DFT results

Crystal  Space group  System  Functional  Remark  Result
chalcopyrite ZnSiAs2  -  Zn antisite on the Si site (Zn_Si)  r2SCAN with HSE06 band edges  -  unpaired-electron count n_unp at a net charge of 0 0.00; unpaired-electron count n_unp at a net charge of -1 1; unpaired-electron count n_unp at a net charge of -2 0.00
CuAu-ordered Ga2AsP  P-4m2  As vacancy  r2SCAN with HSE06 band edges  -  unpaired-electron count n_unp at a net charge of +1 0.00; unpaired-electron count n_unp at a net charge of -1 0.00; unpaired-electron count n_unp at a net charge of -2 1; unpaired-electron count n_unp at a net charge of -3 0.00
Li3SbO4  P2/c  Mg on Li's site, site 2e at 0 0.07 0.25  r2SCAN with HSE06 band edges  -  unpaired-electron count n_unp at a net charge of +1 0.00; unpaired-electron count n_unp at a net charge of 0 1; unpaired-electron count n_unp at a net charge of -1 0.00
As2 O8 Zn3  P21/c, monoclinic  substitutional Li on the Zn site (Li_Zn), site multiplicity 4, Wyckoff letter e, coordinates 0.02 0.14 0.61  r2SCAN with HSE06 band edges  further charges may be stable  unpaired-electron count n_unp at a net charge of 0 1; unpaired-electron count n_unp at a net charge of -1 0.00
Cu1 P1 Se5 Ti1  P-1, triclinic  substitutional Al on the Ti site (Al_Ti), lattice site 2i, frac. coords [0.23, 0.5, 0.5]  r2SCAN+rVV10 with HSE06 band edges  further charges may be stable  unpaired-electron count n_unp at a net charge of 0 1; unpaired-electron count n_unp at a net charge of -1 0.00
La3 O3 Sb1  C2/m, monoclinic  O vacancy (V_O), lattice site 4i, frac. coords [0.31, 0, 0.59]  r2SCAN with HSE06 band edges  -  unpaired-electron count n_unp at a net charge of +1 1; unpaired-electron count n_unp at a net charge of 0 2; unpaired-electron count n_unp at a net charge of -1 3; unpaired-electron count n_unp at a net charge of -2 0.00
N3 W1 Y1  C2/c, monoclinic  W interstitial (W_i)  r2SCAN with HSE06 band edges  further charges may be stable  unpaired-electron count n_unp at a net charge of +6 0.00; unpaired-electron count n_unp at a net charge of +4 0.00; unpaired-electron count n_unp at a net charge of +3 1; unpaired-electron count n_unp at a net charge of +2 0.00; unpaired-electron count n_unp at a net charge of +1 1; unpaired-electron count n_unp at a net charge of 0 0.00
B5 O12 Tm3  Pmna, orthorhombic  substitutional N on the O site (N_O), on the 4g position, fractional coordinates 0.25, 0.34, 0.25  r2SCAN with HSE06 band edges  further charges may be stable  unpaired-electron count n_unp at a net charge of 0 1; unpaired-electron count n_unp at a net charge of -1 0.00
Cu2 Ge1 Mg1 Te4  I-42m, tetragonal  substitutional Cr on the Mg site (Cr_Mg)  r2SCAN+rVV10 with HSE06 band edges  further charges may be stable  unpaired-electron count n_unp at a net charge of 0 4; unpaired-electron count n_unp at a net charge of -1 5
Ba1 O3 Si1  R-3m, rhombohedral  substitutional C on the O site (C_O), site multiplicity 9, Wyckoff letter e, coordinates 0.5 0 0  r2SCAN with HSE06 band edges  further charges may be stable  unpaired-electron count n_unp at a net charge of +4 0.00; unpaired-electron count n_unp at a net charge of +2 0.00; unpaired-electron count n_unp at a net charge of 0 2; unpaired-electron count n_unp at a net charge of -1 1; unpaired-electron count n_unp at a net charge of -2 0.00
quartz-type GaAsO4  -  substitutional Cr on the Ga site (Cr_Ga)  r2SCAN with HSE06 band edges  -  unpaired-electron count n_unp at a net charge of +3 0.00; unpaired-electron count n_unp at a net charge of +2 1; unpaired-electron count n_unp at a net charge of +1 2; unpaired-electron count n_unp at a net charge of 0 3; unpaired-electron count n_unp at a net charge of -1 4; unpaired-electron count n_unp at a net charge of -3 2
HfSiO4  I41/amd  interstitial N  r2SCAN with HSE06 band edges  -  unpaired-electron count n_unp at a net charge of -3 0.00
Mg1 P2  P43212, tetragonal  Mg vacancy (V_Mg)  r2SCAN with HSE06 band edges  further charges may be stable  unpaired-electron count n_unp at a net charge of +1 1; unpaired-electron count n_unp at a net charge of -1 1; unpaired-electron count n_unp at a net charge of -2 0.00
Ge1 O14 Ti3 Y4  R-3m, rhombohedral  substitutional Nb on the Ti site (Nb_Ti)  r2SCAN with HSE06 band edges  -  unpaired-electron count n_unp at a net charge of +1 0.00; unpaired-electron count n_unp at a net charge of 0 1; unpaired-electron count n_unp at a net charge of -1 0.00
high-pressure clinoenstatite (MgSiO3)  C2/c, monoclinic  Si interstitial (Si_i)  r2SCAN with HSE06 band edges  -  unpaired-electron count n_unp at a net charge of +4 0.00; unpaired-electron count n_unp at a net charge of +3 1; unpaired-electron count n_unp at a net charge of +2 0.00; unpaired-electron count n_unp at a net charge of 0 0.00; unpaired-electron count n_unp at a net charge of -1 1; unpaired-electron count n_unp at a net charge of -2 0.00
Bi2W2O9  Pbcn  interstitial H  r2SCAN with HSE06 band edges  -  unpaired-electron count n_unp at a net charge of +1 0.00; unpaired-electron count n_unp at a net charge of 0 1; unpaired-electron count n_unp at a net charge of -1 0.00